{"formula": "hexagonal LaRh₃B₂", "sg": "P6/mmm, #191", "xc": "r2SCAN", "bulk modulus B_0 [GPa]": 210}
{"formula": "orthorhombic Sr₂PtCuGa₄", "sg": "Amm2, #38", "xc": "r2SCAN", "bulk modulus B_0 [GPa]": 60}
{"formula": "monoclinic Hg₂AsCl₂", "sg": "C2/m, #12", "xc": "r²SCAN+rVV10", "bulk modulus B_0 [GPa]": 46}
{"formula": "tetragonal CoNi₂Pd", "sg": "P4/mmm, #123", "xc": "r2SCAN", "bulk modulus B_0 [GPa]": 209}
{"formula": "orthorhombic K₂AgSb", "sg": "Cmcm, #63", "xc": "r²SCAN+rVV10", "bulk modulus B_0 [GPa]": 21}
{"formula": "trigonal Sr₂ZnCoO₂S₂", "sg": "P3m1, #156", "xc": "r2SCAN", "bulk modulus B_0 [GPa]": 71}
{"formula": "HfIr2Al3", "sg": "Pmc21", "xc": "r2SCAN", "bulk modulus B_0 [GPa]": 180}
{"formula": "MgSiO3", "sg": "Pbca", "measured": "bulk modulus 108 GPa (enstatite, 300 K)", "xc": "r2SCAN", "bulk modulus B_0 [GPa]": 109}
{"formula": "triclinic C₁₀H₈F₂O₂", "sg": "P-1, #2", "xc": "r²SCAN+rVV10", "bulk modulus B_0 [GPa]": 15}
{"formula": "Y2Rh3Si5", "sg": "C2/c", "xc": "r2SCAN", "bulk modulus B_0 [GPa]": 157}
{"formula": "orthorhombic (O₂)Zn₂F₅", "sg": "Cmmm, #65", "xc": "r2SCAN", "bulk modulus B_0 [GPa]": 86}
{"formula": "tetragonal Hf₂Pd₂Au₂InAl", "sg": "P-4m2, #115", "xc": "r2SCAN", "bulk modulus B_0 [GPa]": 157}